With r²SCAN, we obtain for nickel monoaluminide (NiAl) in Pm-3m (under a constant hydrostatic pressure of 4 GPa, in tension along [100], other stresses relaxed, stress and strain counted from the hydrostatic state) (remark: past the first instability in r2SCAN) a strain enthalpy (at 70% tensile strain) of 1117.5 meV/atom.
With r²SCAN, we obtain for cobalt disilicide (CoSi₂) in Fm-3m (fluorite-type structure, under a constant hydrostatic pressure of 8 GPa, in shear on (001) along [110], other stresses relaxed, stress and strain counted from the hydrostatic state) (remark: past the first instability in r2SCAN) a strain enthalpy (at 28% shear strain) of 264.9 meV/atom, a strain enthalpy (at 31.5% shear strain) of 339.2 meV/atom, a strain enthalpy (at 35% shear strain) of 420.8 meV/atom, a strain enthalpy (at 38.5% shear strain) of 505.1 meV/atom and a strain enthalpy (at 42% shear strain) of 586.4 meV/atom.